Simulation summary

According to r²SCAN, NaCuC2 (P4/mmm) has a CBM effective mass of 0.34 m_0.

At the r²SCAN level, Ba4Sn3GeO12 (P1) shows a CBM effective mass of 0.48 m_0.

According to r²SCAN, MgZn3W4N8 (C2/m) (remark: doubtful) has a CBM effective mass of 0.53 m_0.

According to r²SCAN, Ac2S2Te (P-3m1) has a CBM effective mass of 0.57 m_0.

At the GGA-PBEsol level, Cd4SSeTe2 (Amm2) shows a CBM effective mass of 0.05 m_0.

At the LDA+SOC level, an isolated sheet of YSiTe3 (P-31m) (2L) shows a CBM effective mass of 0.37 m_0.

According to GGA-PBEsol, Cd4ZnS4Te (C2) has a CBM effective mass of 0.09 m_0.

According to r²SCAN, SnPbGe4Si10 (Amm2) (remark: doubtful) has a CBM effective mass of 0.24 m_0.

At the r²SCAN level, cadmium metastannate (CdSnO3) (R3c) shows a CBM effective mass of 0.19 m_0.

At the LDA level, PdSe6I2 (P-1) shows a CBM effective mass of 0.65 m_0.

According to r2SCAN+D4, Al2PAs (P21/m) has a CBM effective mass of 0.22 m_0.

At the GGA-PBEsol level, Ca6HfSe8 (Fm-3m) shows a CBM effective mass of 0.50 m_0.

According to r²SCAN, CsRb3Pt2Bi4 (Amm2) has a CBM effective mass of 0.21 m_0.

According to r²SCAN, Mg2HgZnS4 (I-42m) has a CBM effective mass of 0.22 m_0.

At the r²SCAN level, CaAl2O4 (P21/m) shows a CBM effective mass of 1.35 m_0.

According to GGA-PBEsol, BaSrIn2I6 (R3) (remark: doubtful) has a CBM effective mass of 0.94 m_0.